RbAgFeF6 in I-4m2
functional: r2SCAN+U
bulk modulus: 61 GPa

scandium platinum silicide (ScPtSi) in Pnma
functional: r2SCAN meta-GGA
bulk modulus: 161 GPa

NaLa2Sb3O11 in Pn-3
functional: r2SCAN meta-GGA
bulk modulus: 125 GPa

B5C36N5 in P1
functional: r2SCAN meta-GGA
bulk modulus: 142 GPa

magnesium vanadium oxide (Mg2VO3) in Cm
functional: r2SCAN+U
bulk modulus: 172 GPa

lutetium scandium vanadium germanide (LuScV2Ge2) in I4mm
functional: r2SCAN meta-GGA
bulk modulus: 94 GPa

Ni-Zn-Al compound Ni6Zn5Al in P2/m
functional: r2SCAN meta-GGA
bulk modulus: 171 GPa

Mn-Fe-Ga compound MnFe6Ga6 in Immm
functional: r2SCAN meta-GGA
bulk modulus: 130 GPa

zinc molybdenum nitride (ZnMoN2) in R3m
functional: r2SCAN meta-GGA
bulk modulus: 259 GPa

FeTaO4 in Pmc21
functional: r2SCAN meta-GGA
bulk modulus: 167 GPa

vanadium oxide (V2O5) in Pnma
functional: r2SCAN+rVV10
bulk modulus: 53 GPa
measured: V2O5 (Pmmn): bulk modulus 50 GPa

niobium oxide (Nb5O7) in Pmm2
functional: r2SCAN meta-GGA
bulk modulus: 217 GPa

copper cadmium oxide (CuCd3O4) in C2/m
functional: r2SCAN+U
bulk modulus: 133 GPa

Co-Pd-Be compound Co2Pd3Be4 in I4/mmm
functional: r2SCAN meta-GGA
bulk modulus: 178 GPa

CuMg4O5 in I4/mmm
functional: r2SCAN meta-GGA
bulk modulus: 173 GPa

Co-Pd-Zn compound CoPdZn2 in Fm-3m
functional: r2SCAN meta-GGA
bulk modulus: 141 GPa